Computed values

Formula	Case	Functional	Remark	BH [GPa]	G_VRH [GPa]
tetragonal (P42/nmc) HfO2 with La on 3.12% of the cation sites, Al on 3.12% of the cation sites and compensating vacancies on 1.56% of the O sites	stress-free, one quasi-random Hf30LaAlO63 cell	r2SCAN+rVV10	not checked against measurements; the tetragonal cell is distorted, and is tetragonal only on average	234	90
ZrO2 in the polar orthorhombic Pca2_1 structure with La replacing 6.25% and Ge replacing 3.12% of the cations, charge-balanced by vacancies on 1.56% of the O sites	zero stress, one Zr29La2GeO63 special quasirandom structure (SQS)	HSE06	not checked against measurements; the polar phase is strongly distorted; uncertain, as one strain is very soft	186	72
monoclinic (P21/c) ZrO2 with Sn on 6.25% of the cation sites and uncompensated vacancies on 3.12% of the O sites	stress-free, one quasi-random Zr30Sn2O62 cell	r2SCAN+rVV10	not checked against measurements	147	85
Ba,Ta-codoped polar orthorhombic Hf0.5Zr0.5O2 (Pca2₁) with 6.25% Ba and 12.5% Ta on the cation sites	zero stress, one Hf13Zr13Ta4Ba2O64 special quasirandom structure (SQS)	LDA	not checked against measurements	204	100
polar orthorhombic (Pca21) HfO2 with V on 12.5% of the cation sites and compensating vacancies on 3.12% of the cation sites	stress-free, one quasi-random Hf27V4O64 cell	HSE06	not checked against measurements	103	73
P42/nmc ZrO2 containing 6.25 cation% Gd, 6.25 cation% Ga and compensating vacancies on 3.12% of O sites	zero stress, one Zr28Gd2Ga2O62 special quasirandom structure (SQS)	r2SCAN+rVV10	not checked against measurements	211	74
charge-compensated Ba-doped tetragonal HfO2 (P42/nmc) with Ba on 3.12% of cation sites and vacancies on 1.56% of O sites	zero stress, one Hf31BaO63 special quasirandom structure (SQS)	r2SCAN+rVV10	not checked against measurements; the tetragonal cell is distorted, and is tetragonal only on average	175	43
In,Ta-codoped polar orthorhombic Hf0.5Zr0.5O2 (Pca2₁) with 3.12% In and 3.12% Ta on the cation sites	zero stress, one Hf15Zr15InTaO64 special quasirandom structure (SQS)	HSE06	not checked against measurements	209	112
charge-compensated In-doped tetragonal Hf0.5Zr0.5O2 (P42/nmc) with In on 18.8% of cation sites and vacancies on 4.69% of O sites	zero stress, one Hf13Zr13In6O61 special quasirandom structure (SQS)	r2SCAN+rVV10	not checked against measurements; the tetragonal cell is distorted, and is tetragonal only on average; nearer to cubic than to tetragonal	219	90
La,Nb-codoped polar orthorhombic HfO2 (Pca2₁) with 3.12% La and 3.12% Nb on the cation sites	zero stress, one Hf30LaNbO64 special quasirandom structure (SQS)	HSE06	not checked against measurements	208	112
HfO2:Sc (Pca2₁, 18.8% cation-site substitution, 4.69% of O sites vacant for charge balance)	zero stress, one Hf26Sc6O61 special quasirandom structure (SQS)	r2SCAN+rVV10	not checked against measurements; the polar phase is strongly distorted; a more distorted form of the stress-free polar phase is lower	197	88
cation-anion co-doped m-ZrO2 (P21/c), Y on 12.5% of cation sites, F on 6.25% of anion sites	zero stress, one Zr28Y4O60F4 special quasirandom structure (SQS)	r2SCAN+rVV10	not checked against measurements	177	83
cation–anion codoped Pca2₁ ZrO2 (V on 12.5% of cation sites, N on 6.25% of anion sites)	zero stress, one Zr28V4O60N4 special quasirandom structure (SQS)	PBEsol	not checked against measurements; a more distorted form of the stress-free polar phase is lower	179	73
tetragonal Hf0.5Zr0.5O2:Ti (P42/nmc, Ti at 12.5% of cations)	zero stress, one Hf14Zr14Ti4O64 special quasirandom structure (SQS)	r2SCAN+rVV10	not checked against measurements; the tetragonal cell is distorted, and is tetragonal only on average	161	36
polar orthorhombic (Pca21) Hf0.25Zr0.75O2 with uncompensated vacancies on 3.12% of the O sites	stress-free, one quasi-random Zr24Hf8O62 cell	HSE06	not checked against measurements	205	109
polar orthorhombic (Pca21) Hf0.5Zr0.5O2 with C on 3.12% of the cation sites	stress-free, one quasi-random Zr16Hf15CO64 cell	PBEsol	not checked against measurements	205	100
cation–anion codoped Pca2₁ ZrO2 (Ta on 6.25% of cation sites, N on 3.12% of anion sites)	zero stress, one Zr30Ta2O62N2 special quasirandom structure (SQS)	LDA	not checked against measurements	227	111
Ca,Nb-codoped polar orthorhombic Hf0.5Zr0.5O2 (Pca2₁) with 6.25% Ca and 12.5% Nb on the cation sites	zero stress, one Hf13Zr13Nb4Ca2O64 special quasirandom structure (SQS)	LDA	not checked against measurements	216	106
tetragonal (P42/nmc) ZrO2 with Tm on 18.8% of the cation sites and compensating vacancies on 4.69% of the O sites	stress-free, one quasi-random Zr26Tm6O61 cell	r2SCAN+rVV10	not checked against measurements; nearer to cubic than to tetragonal	184	69
HfO2:Bi (Pca2₁, 6.25% cation-site substitution, 1.56% of O sites vacant for charge balance)	zero stress, one Hf30Bi2O63 special quasirandom structure (SQS)	PBEsol	not checked against measurements	202	102
Ge-doped, O-deficient polar orthorhombic Pca2_1 ZrO2 with Ge on 3.12% of cation sites and uncompensated vacancies on 3.12% of O sites	zero stress, one Zr31GeO62 special quasirandom structure (SQS)	HSE06	not checked against measurements	192	99
polar orthorhombic (Pca21) HfO2 with Cr on 6.25% of the cation sites and compensating vacancies on 1.56% of the O sites	stress-free, one quasi-random Hf30Cr2O63 cell	HSE06	not checked against measurements	202	107
monoclinic (P21/c) Hf0.5Zr0.5O2 with Ge on 3.12% of the cation sites	stress-free, one quasi-random Zr16Hf15GeO64 cell	r2SCAN+rVV10	not checked against measurements	187	93
ZrO2:Yb (Pca2₁, 6.25% cation-site substitution, 1.56% of O sites vacant for charge balance)	zero stress, one Zr30Yb2O63 special quasirandom structure (SQS)	HSE06	not checked against measurements	205	100
Pca2₁ Hf0.5Zr0.5O2 with an uncompensated oxygen-vacancy concentration of 1.56% of the O sublattice	zero stress, one Hf16Zr16O63 special quasirandom structure (SQS)	LDA	not checked against measurements	226	113
yttrium and niobium co-doped tetragonal-phase HfO2 (P42/nmc), at 12.5% and 12.5% of cation sites, respectively	zero stress, one Hf24Y4Nb4O64 special quasirandom structure (SQS)	r2SCAN+rVV10	not checked against measurements; the tetragonal cell is distorted, and is tetragonal only on average	203	63
charge-compensated Zn-doped tetragonal ZrO2 (P42/nmc) with Zn on 6.25% of cation sites and vacancies on 3.12% of O sites	zero stress, one Zr30Zn2O62 special quasirandom structure (SQS)	r2SCAN+rVV10	not checked against measurements	174	64
tetragonal (P42/nmc) Hf0.5Zr0.5O2 with Al on 12.5% of the cation sites and compensating vacancies on 3.12% of the O sites	stress-free, one quasi-random Hf14Zr14Al4O62 cell	r2SCAN+rVV10	not checked against measurements; the tetragonal cell is distorted, and is tetragonal only on average	212	89
P21/c HfO2 with 12.5% of the cations replaced by Bi, charge-balanced by O vacancies at 3.12% site concentration	zero stress, one Hf28Bi4O62 special quasirandom structure (SQS)	r2SCAN+rVV10	not checked against measurements	188	82
ZrO2:Tm (Pca2₁, 12.5% cation-site substitution, 3.12% of O sites vacant for charge balance)	zero stress, one Zr28Tm4O62 special quasirandom structure (SQS)	r2SCAN+rVV10	not checked against measurements	209	87
HfO2:Zn (Pca2₁, 9.38% cation-site substitution, 4.69% of O sites vacant for charge balance)	zero stress, one Hf29Zn3O61 special quasirandom structure (SQS)	PBEsol	not checked against measurements	195	86
monoclinic ZrO2 (P21/c) alloyed with Ga and Nb at 3.12% and 3.12% of the metal sites, respectively	zero stress, one Zr30GaNbO64 special quasirandom structure (SQS)	r2SCAN+rVV10	not checked against measurements	169	89